Compound  Space group  Functional  Remark  RbInSe–TlInSe mixing energy (Cmcm endmembers as reference) [meV/atom]
In4TlRb3Se4  Cm  PBEsol  doubtful: the cell and its end members may not have kept one structure  -7.097